First-principles data

crystal  space group  system  method  remark  result
chlorine substituting for oxygen in amorphous indium gallium zinc oxide (In:Ga:Zn = 1:3:6)  -  at an O site originally bonded to Zn at 1.93 Å, Zn at 1.98 Å, Zn at 2.00 Å, Zn at 2.11 Å  hybrid DFT (HSE06)  a learned potential made the glass; not checked against measurements; one site in one model  E$_{CBM}$ - E(1+/1−) -0.96 eV
am-InGaZnO$_4$  -  Ga atom (bonded to 4 O; 3.11 Å from the defect) at interstitial H (charge -1; as H on metal; nearest metals In at 1.8 Å, In at 1.9 Å, Ga at 3.1 Å, Ga at 3.2 Å and Zn at 3.4 Å)  HSE06 on r2SCAN geometries  such values missed their lab check; a learned potential made the glass; usually not the lowest form at this charge; includes a lasting rearrangement of the glass  ⁷¹Ga NMR quadrupolar coupling parameter C_Q -14.0 MHz
splitting of CHCO* into co-products CH* and CO* on the (10$\bar{1}$1) face of ruthenium  -  -  rev-vdW-DF2  not checked against measurements  energy of reaction with all species adsorbed separately -1.21 eV
bare Co(0001) substrate  -  ordered monolayer of the carboxylic acid C7H6O2 (R-COOH → RCOO* + ½ H2, R = phenyl), 3.81 molecules per nm², 2 per cell  rev-vdW-DF2  this kind of calculation missed its lab check  height of the monolayer's topmost atom above that of the uncoated surface, excluding hydrogen atoms 6.8 Å
reaction H$_2$O* + Cl* → HCl* + OH* on the Al/Rh-terminated RhAl(110) surface  -  -  rev-vdW-DF2  -  O-H bond length in the transition state (breaking bond) 2.53 Å; TS H···Cl distance (bond formation) 1.31 Å; transition-state imaginary-mode wavenumber with immobile slab atoms, sign dropped 267 cm-1; net QTAIM charge on the adsorbate in the transition state -0.82 e; ZPE difference between transition state and initial state -0.14 eV
Si(110) slab with H atoms on the remaining surface sites  -  band of the bend of H bonded to two Si (one mode per cell) at the reacting site after the step SiH3* → SiH* + H2(g) (at two bonded surface atoms (Si-SiH3 and Si-H)), 1.3 nm² cell  DFT (PBEsol)  the product may have lower forms  harmonic wavenumber 682 cm-1
amorphous Ga-Zn mixed oxide with a molar Ga-to-Zn ratio of 1:1  -  O atom (neighbours Ga at 1.92 Å (which has 4 O), Ga at 1.95 Å (4 O), Zn at 2.03 Å (4 O), Zn at 2.10 Å (4 O); 3.13 Å from the defect) at an O vacancy (charge +1; the missing O was bonded to 2 Ga and 1 Zn; nearest metals Ga at 1.8 Å, Zn at 2.0 Å, Ga at 2.7 Å, Ga at 3.5 Å and Ga at 3.6 Å)  LAK on r2SCAN geometries  not checked against measurements; a learned potential made the glass; this form is never the stable one in HSE06  ¹⁷O isotropic hyperfine coupling constant -30.5 MHz; oxygen-17 principal hyperfine parameter A of smallest magnitude -21.1 MHz; ¹⁷O HFC tensor principal value of intermediate magnitude -21.4 MHz; oxygen-17 principal hyperfine parameter A of largest magnitude -49.2 MHz
gaseous Ge(vinyl)  -  name: vinylgermanium  binary-encounter-Bethe (BEB) theory on Hartree-Fock orbitals with an ωB97M-V threshold  not checked against measurements  peak total electron-impact ionisation cross-section 9.18 Å²; E(σ$_{max}$) for electron-impact ionization 58 eV
non-crystalline Si$_3$N$_4$ with 4.3 surface NH$_2$ and 4.3 surface NH per square nanometer  -  reaction C5H9O2* + H2 → tBuCOOH + H* at a full inhibitor layer of pivalic acid (bound by tBuCOOH + NH2* → C5H9O2* + NH3; 3.4 per nm²), 1.16 nm² cell  r2SCAN+rVV10  one patch of a glass that a learned potential made; the slab has a lower form  Bader charge of the reacting Si atom at the transition state 3.13 e
an adlayer of OH on Mo/Si-terminated tetragonal MoSi2(110)  -  1.25 nm² cell  rev-vdW-DF2  at best metastable in rev-vdW-DF2  WF at 8.0 per nm² 4.75 eV; mean net charge per adsorbate from Bader analysis, coverage 8.0 per nm² -0.72 e; WF at 11.2 per nm² 4.82 eV; mean net charge per adsorbate from Bader analysis, coverage 11.2 per nm² -0.72 e; WF at 12.8 per nm² 5.15 eV; mean net charge per adsorbate from Bader analysis, coverage 12.8 per nm² -0.71 e
amorphous SiO$_2$ film surface with an areal OH density of 4.1/nm²  -  reaction O-H* + HfCl4 → O-HfCl3* + HCl at a full inhibitor layer of butyltrihydroxysilane (bound by Si(nBu)(OH)3 + H* → SiC4H11O2* + H2O; 2.8 per nm²), 1.45 nm² cell  r2SCAN+rVV10  one patch of a glass that a learned potential made; the slab has a lower form  Bader charge of the reacting O atom at the transition state -1.50 e; Bader charge of the reacting H atom at the transition state 0.47 e; Bader charge of the reacting Hf atom at the transition state 2.55 e; Bader charge of the reacting Cl atom at the transition state -0.48 e
amorphous Si$_{28}$B$_{24}$N$_{54}$C$_8$H$_{10}$ cell representing SiBCN with 8 at.% H  -  one N2 molecule, at one cell's bottleneck, in a ring of 3 Si, 4 B, 1 C and 6 N atoms, centred 1.4 Å from the nearest atom of the undisturbed glass, closest contact N to H 1.91 Å  PBE0-D3(BJ) on r2SCAN+rVV10 geometries  not checked against measurements; the glass is a bond-switching model; for the intact gas, which may also react with the glass  percolation barrier for permeation through the glass, measured from the free gas 1.92 eV; overall diffusion barrier along the optimal minimum-energy path (MEP) through the glass, referenced to the lowest-energy site 2.29 eV
cobalt disilicide  Fm$\bar{3}$m  fluorine displaced off-center from the silicon lattice site  DFT (r2SCAN)  -  relaxation volume in a 192-site supercell 4.0 Å^3; distance from the point-defect atom to the closest silicon atom 1.75 Å; off-centre displacement of the F defect atom from its site 1.06 Å; Q$_{Bader}$(F), defect atom -0.88 e
elementary step SiH$_2$Br$_2$* + * → SiH$_2$Br* + Br* on W(110)  -  -  harmonic transition-state theory on RPBE//rev-vdW-DF2  it probably has a faster way to split; further bonds break past the saddle  200 °C forward rate constant, log10(k/s⁻¹) 10.5; 300 °C forward rate constant, log10(k/s⁻¹) 10.9; 400 °C forward rate constant, log10(k/s⁻¹) 11.2; log10 of the reverse rate constant in s⁻¹ at 300 °C, per site at unit coverages 1.9; log10 of the reactive sticking coefficient at 300 °C 0.0
monoclinic hafnium oxide  -  substitutional carbon impurity at the oxygen site adjacent to a substitutional silicon impurity at the hafnium site, charge -2, at a 4-fold site of O, C1 symmetry, local vibrational mode: the 2nd highest of 2, shared by the defect's Si and C  DFT (r2SCAN)  its lab check passed, but had no case like this; may lie within the host's longitudinal optical band  harmonic wavenumber 854 cm-1; harmonic frequency with the defect's ²⁸Si replaced by ³⁰Si 850 cm-1; harmonic frequency with ¹³C substituted for ¹²C at the defect C atom 832 cm-1; harmonic frequency ω with an O atom 2.77 Å away from the defect's C labeled as ¹⁸O instead of ¹⁶O 852 cm-1
Nb substituting for Ti at the 180° domain wall on (110) in tetragonal PbTiO$_3$  -  with a and b clamped to SrTiO3, charge +1, defect at (0.5, 0.5, 0.5) of the non-polar parent's cell, one defect per 91 Å² of wall  r2SCAN+rVV10  not checked against measurements; uncorrected for its images' field, which can attract the wall  trapping energy of the defect at the domain wall, positive if attractive 0.059 eV; abs(E$_{domain}$ 1 − E$_{domain}$ 2) of the defect 0.000 eV
gas-phase bond fission of InF$_2$Br yielding InF$_2$ + Br  -  -  CCSD(T)//ωB97X-D3(BJ)  not checked against measurements  bond dissociation energy (BDE) at 0 K 3.15 eV
alpha-Al2O3  R-3c  In on Al's site, charge +1, spin 1/2, about C1 symmetry, nucleus: Al with 6 O at 1.82 to 2.00 Å, 1.86 Å from the atom with the most spin  r2SCAN on HSE06 geometries  the isotropic part lacks core polarization  isotropic hyperfine parameter a for ²⁷Al -20.3 MHz; ²⁷Al anisotropic hyperfine constant b (A∥ = a + 2b) 0.51 MHz
gold  Fm$\bar{3}$m  hop of a single Ga impurity into an adjacent Au vacancy, 2.92 Å jump with fractional vector 0, 0.5, 0.5  DFT (r2SCAN)  not checked against measurements  energy barrier E$_b$ 0.08 eV
clean monoclinic ZrO$_2$($\bar{1}$11) surface  -  etch step HCl(g) → Cl (on 1 Zr) + H (on 1 O) (HCl splitting its H-Cl bond, starting over Zr and O), 1.33 nm² cell  RPBE//r2SCAN+rVV10  not checked against measurements  energy of reaction, separated reactants to product -1.21 eV
a-In–Ga–Zn–O with cation ratio In:Ga:Zn = 2:1:1  -  O atom (bonded to 1 Ga and 2 Zn; 3.06 Å from the defect) at interstitial H (charge -1; as H on metal; nearest metals Zn at 1.7 Å, Zn at 1.7 Å, In at 2.5 Å, Ga at 3.0 Å and Zn at 3.2 Å)  DFT (r2SCAN)  such values missed their lab check; a learned potential made the glass; usually not the lowest form at this charge  ¹⁷O QCC (C_Q) 4.18 MHz; quadrupole asymmetry parameter η 0.86
second transition state in the aqueous cleavage of the Si-O bond of Si(OH)3-OH by two HF  -  3 further explicit waters, etchant at 1 mol/L, its parts already together, associative path; at this point: 3 H transfers  ωB97M-V/SMD//B3LYP-D4  -  Si(central)–O(leaving) Wiberg index 0.41; IAO charge on the central Si atom 1.93 e; IAO charge on the leaving O -0.74 e
Al-Lu compound Al$_3$Lu  Pm$\bar{3}$m  randomly distributed Al_Lu substitutional defects, 5.8 per 100 lattice sites, or 23% of the Lu sites  LDA on PBEsol geometries  -  electronic density of states at the Fermi energy, N(E$_F$) 0.37 states/(eV atom)
K on Ta's site in amorphous Ta2N  -  mean over sites  DFT (r2SCAN)  not checked against measurements; a learned potential made the glass  substitution energy with bulk K and bulk Ta as reference states 3.92 eV
trimolybdenum silicide (211)  Pm$\bar{3}$n  outer planes as cut: Mo2/Mo2Si2/Mo2/Mo2 at depths of 0.0/0.5/1.0/2.0 Å  r2SCAN+rVV10//rev-vdW-DF2  not checked against measurements  work function Φ 4.33 eV
gas-phase dissociative electron attachment e⁻ + AlMe2(SiMe3) → AlMe2⁻ + SiMe3  -  -  B2GP-PLYP-D3(BJ)//ωB97X-D3(BJ)  not checked against measurements  0 K thermochemical threshold energy 2.10 eV
monoclinic P21/c ZrO$_2$ with 6.25% cation-site Y doping and 1.56% of O sites vacant for charge compensation  -  clamped to the polar phase's (001) plane at -1% biaxial strain, in its own lowest orientation, one quasi-random Zr30Y2O63 cell  DFT-LDA  not checked against measurements  mean strain-clamped static permittivity, electronic plus ionic 18.5; ε$_⊥$ at constant strain (long axis ∥ film normal, twofold axis in the film plane) 15.9; ε$_∞$ (mean) 5.21; minimum principal static dielectric constant (clamped, constant strain) 15.7; ε$_2$^S (static, ε$_1$^S ≤ ε$_2$^S ≤ ε$_3$^S, principal values) 19.3; highest principal static relative permittivity at constant strain 20.4
clean copper (111) surface  -  H2O adsorbed on a full inhibitor layer of 2,2,6,6-tetramethyl-3,5-heptanedione (enol) (bound by Hthd → C11H19O2* + ½ H2; 1.3 per nm²), 1.48 nm² cell  rev-vdW-DF2//r2SCAN+rVV10  r2SCAN+rVV10 missed its lab check on layers' densities and losses; includes a rearrangement of the surface  molecular ΔE$_{ads}$ (negative for binding) -0.69 eV
gaseous GeCl2(NCMe)  -  name: (acetonitrile)dichlorogermanium  B2GP-PLYP-D3(BJ)//ωB97X-D3(BJ)  not checked against measurements  vertical ionization potential 9.20 eV; adiabatic ionization potential 8.35 eV; EA_ad (anion is a loosely bound fragment complex) 1.45 eV; anion VDE (anion is a weakly bound complex of fragments) 2.11 eV
amorphous In-Zn oxide (In:Zn = 1:2)  -  O atom (bonded to 1 In and 3 Zn; 3.92 Å from the defect) at interstitial H (charge +1; as a hydroxyl; nearest metals Zn at 2.5 Å, Zn at 2.5 Å, In at 2.7 Å, In at 2.9 Å and Zn at 3.1 Å)  HSE06 on r2SCAN geometries  such values missed their lab check; a learned potential made the glass; includes a lasting rearrangement of the glass  ¹⁷O QCC (C_Q) 1.67 MHz
graphite(0001)  -  one impact of a neutral 5 eV Ar atom, incident at 60° from the normal, on a line that passes 1.80 Å from C at the top and 0.95 Å from C at the top, slab at 0 K, at the moment of the greatest force on the projectile  DFT (r2SCAN)  not checked against measurements; one trajectory, not a mean  system potential energy measured from that of the unperturbed target and the free projectile 0.85 eV
a-In–Ga–Zn–O with cation ratio In:Ga:Zn = 2:1:3  -  In atom (neighbours O at 2.04, 2.09, 2.10, 2.14 and 2.56 Å; nearest metal In at 3.30 Å; 5.32 Å from the defect) at an O vacancy (charge +1; the missing O was bonded to 2 In and 2 Zn; nearest metals In at 1.9 Å, Zn at 2.1 Å, In at 2.4 Å, Zn at 2.5 Å and Zn at 3.5 Å)  LAK on r2SCAN geometries  not checked against measurements; a learned potential made the glass; the isotropic part lacks core polarization; this form is never the stable one in HSE06  isotropic hyperfine constant A$_{iso}$ of ¹¹⁵In 38.7 MHz; principal hyperfine parameter A$_{ii}$ of ¹¹⁵In (smallest in magnitude) 34.6 MHz; ¹¹⁵In hyperfine interaction along the principal axis of second-strongest coupling 35.2 MHz; ¹¹⁵In HFCC (largest-magnitude principal component) 46.3 MHz